First-principles data

Calculations on orthorhombic VWHg [Pbcm] with r2SCAN yield a bulk modulus K of 140 GPa.
Calculations on rhombohedral Pr7SBr12 [R-3] with r²SCAN+rVV10 yield a degree of elongation of the equilibrium particle shape of 1.6, a flatness of the equilibrium crystal habit of 1, a surface area fraction of the dominant form on the equilibrium crystal shape of 63 %, an average surface energy of the equilibrium crystal shape of 0.34 J/m2, an energy of formation of a 5 nm nanocrystal of -1.929 eV per atom and a sphericity of the Wulff shape of 0.89.
With r2SCAN, we obtain for orthorhombic Sc2ZrN2 [Immm] a density of 4.90 g cm⁻³, a signed distance to the hull of all other phases (positive above) of 68 meV/atom, a cohesive energy Ec of 6.35 eV per atom and a DOS at the Fermi level of 0.51 per eV per atom.
With r2SCAN, we obtain for the (0 1 1) surface of orthorhombic Sr2Ca(SO4)F4 [Pmma] an E_surf of 0.50 J/m2.
With r²SCAN+U, at the ground state's structure, we obtain for C-type Lu2O3 an estimated EC − E_5d(Ce³⁺) of 0.53 eV.
With HSE06, as a correction to r²SCAN+rVV10, we obtain for the (1 1 0) surface of tetragonal ordered Mg0.25Zn0.75Te [I-42m] a HSE06 ionization potential of the most stable surface of 5.83 eV and an electron affinity (EA) from the HSE06 hybrid functional of 3.38 eV.
With r²SCAN+rVV10, we obtain for hexagonal Ta2Te3 [P63/mmc] a modulus of rigidity of 28 GPa and an elastic modulus of 71 GPa.
With DD-RSH-CAM with spin-orbit coupling, we obtain for GaAl3N4 [Cmcm] a theoretical DD-RSH-CAM direct–fundamental gap difference Eg,dir − Eg of 0.02 eV.
With r²SCAN+rVV10, we obtain for the (1 1 0) surface of orthorhombic ordered CdSe0.25S0.75 [Pmn21] an E_surf of 0.52 J/m2.
With r2SCAN, we obtain for the (1 1 2) surface of orthorhombic YMoN2 [Pnma] an E_surf of 1.86 J/m2.
With the study of doping limits (r²SCAN, against HSE06's band edges), we obtain for monoclinic Y2ScInN4 [P2/c] a p-type doping limit relative to the valence band maximum of 0.41 eV, an n-type Fermi-level pinning position below the conduction band edge of -0.15 eV and a larger of the n-type and p-type doping limits of 0.41 eV.
Calculations on the (2 1 1) surface of CsCl-type NiAl (non-spin-polarized) with r2SCAN yield an E_surf of 2.07 J/m2.
Calculations on Pr12AlGe8Si3 [Amm2] with r2SCAN yield an E_f of -0.87 eV per atom.
With r2SCAN, we obtain for the (170) surface of SrRuSn2 [Cmcm] a work function φ of 3.09 eV.
With r²SCAN+rVV10, we obtain for monoclinic Sr2P2S6 [P21/c] a modulus of rigidity of 18 GPa and an elastic modulus of 46 GPa.
Calculations on trigonal Ni2GeRe2TeO14 [P-31c] with r²SCAN+U+rVV10 yield a maximum local magnetic moment of 1.72 μB, a magnetization of 0.00 T and an energy advantage of parallel spin alignment over the best alternative arrangement of -2 meV per magnetic atom.